DFT results

| Formula | Case | Functional | Remark | Specific resistance added to the clean boundary's [fΩ m²] | Specific resistance [fΩ m²] | Mean electron reflection probability [%] | Landauer conductance per area [×10¹⁵ S/m²] |
|---|---|---|---|---|---|---|---|
| Ag at the Σ11 (332)[1-10] symmetric tilt grain boundary in fcc Cu | substituting for Cu, 0.83 solute atoms per nm² | LAK + Landauer transport | the same calculation in r2SCAN missed its lab check on pure metals' clean boundaries; may not be converged | 0.002 | 0.189 | 17.5 | 0.9244 |
| C-decorated (11-24)[1-100] symmetric tilt grain boundary in hcp Ru | interstitial, 1.55 solute atoms/nm² | r2SCAN + Landauer transport | this method missed its lab check on pure metals' clean boundaries; may not be converged | -0.095 | 0.648 | 53.3 | 0.8225 |
| Ti at the Σ3 (112)[1-10] symmetric tilt grain boundary (coherent twin) in bcc Mo | substituted for Mo, areal solute concentration 8.22 atoms/nm² | LAK + Landauer transport | the same calculation in r2SCAN missed its lab check on pure metals' clean boundaries; the solute hardly binds there; the solute's site lies off the boundary plane; the solute changed the boundary's structure; may not be converged | 0.233 | 0.909 | 51.2 | 0.5627 |
| Al at the Σ11 STGB (boundary plane (113), tilt axis [1-10]) in fcc Ir | substituted for Ir, areal solute concentration 8.16 atoms/nm² | r2SCAN + Landauer transport | this method missed its lab check on pure metals' clean boundaries; may not be converged | 0.568 | 0.852 | 63.4 | 0.7446 |
| O at the Σ5 (210)[001] symmetric tilt grain boundary of Rh (fcc) | interstitial, 6.19 solute atoms/nm² | PBEsol + Landauer transport | the same calculation in r2SCAN missed its lab check on pure metals' clean boundaries; may not be converged | 0.187 | 0.504 | 54.1 | 1.074 |
| RuAl (CsCl structure) Σ3 (112)[1-10] STGB containing interstitial O | 4.59 solute atoms/nm² | LAK + Landauer transport | the same calculation in r2SCAN missed its lab check on pure metals' clean boundaries | 0.735 | 1.43 | 66.1 | 0.4617 |
| Cu substituting for Al at the Σ3 (112)[1-10] symmetric tilt grain boundary in CsCl-type NiAl | 1.24 solute atoms per nm² | r2SCAN + Landauer transport | this method missed its lab check on pure metals' clean boundaries; may not be converged | 0.020 | 0.311 | 24.5 | 0.7900 |